First-principles data

## AB-type thermal ALD process (A = TiCl4, B = SiH3CH3) for TiSi2 on Si-terminated TiSi2(111) in the C54 structure, doses: 10 Pa for 2 s then 100 Pa for 10 s, with 5 s purges
a mean-field microkinetic model on optB88-vdW//rev-vdW-DF2 (worse than guessing on published processes) results
remark: this model missed its lab check; saturation is unsure, as dense layers rebuild the surface; no growth of TiSi2, with solid C favoured; that may be false, as this functional puts deposition too far uphill; not yet steady
net number of Si atoms deposited per unit area per cycle at 200 °C: 0.00 atoms/nm²
net number of Ti atoms deposited per unit area per cycle at 200 °C: 0.00 atoms/nm²
net number of Si atoms deposited per unit area per cycle at 300 °C: 0.00 atoms/nm²
net number of Ti atoms deposited per unit area per cycle at 300 °C: 0.00 atoms/nm²